Calculated properties

## rhombohedral Fe2Mn3AgO8 (R3m), at 3 GPa
SevenNet-0 (machine-learned potential) results
remark: doubtful: it relaxed to a cell whose proportions differ from the given one's by over 8%
mean atomic volume: 11.5 A^3/atom

## Ni2H (R-3m), -1% uniaxial strain along [0001]
PET-OMat-S (machine-learned potential) results
ΔE vs. the undeformed cell: 0.570 meV atom⁻¹
uniaxial tensile stress (negative in compression): -2.282 GPa

## orthorhombic CoIrRuW (Pmmm), -0.75% uniaxial strain parallel to [100]
revPBE results
DOS within ~0.2 eV of EF: 0.512 states/eV per atom
average Fermi velocity: 4.750 10⁵ m/s

## RuPtNiSi6 (P3m1)
r2SCAN+rVV10 results
theoretical Eg: 0.00 eV

## orthorhombic IrPdGeSi (Pmn2_1)
PET-OMat-S (machine-learned potential) results
mean atomic volume: 15.5 A^3/atom

## CdHgCl4 (C2/m)
r2SCAN+D3(BJ) results
wavenumber of the lowest-lying optical phonon at the Brillouin zone centre (negative if imaginary): 35.60 1/cm

## elpasolite InNaCs2F6
PET-MAD-S 1.6 (machine-learned potential) results
remark: without LO-TO splitting
highest-frequency Γ mode without LO–TO splitting: 473 1/cm

## O3-ScNaO2
DFT-PBE results
theoretical minimum vertical band gap: 4.801 eV